First-principles data

rhombohedral HgCdSeTe [R3m, No. 160] was studied in DFT (r2SCAN) (remark: doubtful: it includes the strain energy of another functional's geometry), where its formation enthalpy equals -0.25 eV per atom.
Within DFT (PBE), monoclinic Y₃Sc₄N₇ [Cm, No. 8] is found to have a formation enthalpy of -1.78 eV per atom.
Within SevenNet-0+D3(BJ) (machine-learned potential), monoclinic Mg₂Cd₃Sn₃O₈ [C2, No. 5] (remark: doubtful: it relaxed to a cell whose proportions differ from the given one's by over 8%) is found to have a formation enthalpy of -1.48 eV per atom.
Within LAK, Pb2GeSiO8 [P-4m2] (remark: doubtful: it includes the strain energy of another functional's geometry) is found to have a formation enthalpy of -1.30 eV per atom.
SrGeO3 [R32] was studied in DFT (PBE), where its formation enthalpy equals -1.94 eV per atom.
trigonal TaSn₂S₆ [P3̄m1, No. 164] was studied in DFT (LDA), where its formation enthalpy equals -0.83 eV per atom.
Within DFT (r2SCAN), GeSi5N8 [Pm] is found to have a formation enthalpy of -1.09 eV per atom.
Within PBE+D3(BJ), orthorhombic AlB₃As₄ [Imm2, No. 44] is found to have a formation enthalpy of 0.56 eV per atom.
Within DFT (r2SCAN), cubic La₃Pt₃Sb₄ [I4̄3d, No. 220] is found to have a formation enthalpy of -1.20 eV per atom.
Ba2HfZrO6 [P4/mmm] was studied in DFT (PBE) (remark: doubtful: it includes the strain energy of another functional's geometry), where its formation enthalpy equals -3.33 eV per atom.
Cu2CdSnO4 [P-3m1] was studied in DFT (r2SCAN) (remark: doubtful: it includes the strain energy of another functional's geometry), where its formation enthalpy equals -0.88 eV per atom.
rhombohedral Cs₂Zn₃ZrF₁₂ [R3̄m, No. 166] was studied in SevenNet-l3i5 (machine-learned potential), where its formation enthalpy equals -2.87 eV per atom.
Within DFT (PBEsol), a sheet of MoReSe4 is found to have a formation enthalpy of -0.42 eV per atom.
Within DFT (PBEsol), trigonal BaAg₂S₂ [P3̄m1, No. 164] is found to have a formation enthalpy of -0.90 eV per atom.
tetragonal BaAg₂Se₂ [I4/mmm, No. 139] was studied in DFT (PBEsol), where its formation enthalpy equals -0.88 eV per atom.
trigonal ZrPt₃Se₅Te₃ [P3m1, No. 156] was studied in DFT (r2SCAN) (remark: doubtful: it includes the strain energy of another functional's geometry), where its formation enthalpy equals -0.70 eV per atom.
Within DFT (PBEsol), rhombohedral Sn₂Si₃C₂Ge₃ [R3m, No. 160] is found to have a formation enthalpy of 0.47 eV per atom.
monoclinic Mg₂CdHgTe₄ [Cm, No. 8] was studied in PET-OMat-S (machine-learned potential), where its formation enthalpy equals -0.59 eV per atom.
Within RPBE, orthorhombic KLaHf₂O₆ [Pmm2, No. 25] (remark: doubtful: it includes the strain energy of another functional's geometry) is found to have a formation enthalpy of -3.02 eV per atom.
Within SCAN, tetragonal Co₂Ni₃Cu₃ [P4mm, No. 99] (remark: doubtful: it includes the strain energy of another functional's geometry) is found to have a formation enthalpy of 0.02 eV per atom.
BiAuPdSn [P3m1] was studied in PET-MAD-S 1.6 (machine-learned potential), where its formation enthalpy equals -0.22 eV per atom.
tetragonal PtHgSb₃ [I4mm, No. 107] was studied in DFT (LDA) (remark: doubtful: it includes the strain energy of another functional's geometry), where its formation enthalpy equals 0.11 eV per atom.
tetragonal KTiZr₂O₆ [P4/mmm, No. 123] was studied in MACE-MPA-0 (machine-learned potential), where its formation enthalpy equals -2.67 eV per atom.
Within DFT (r2SCAN), trigonal RhPt₂Ni [P3m1, No. 156] is found to have a formation enthalpy of 0.01 eV per atom.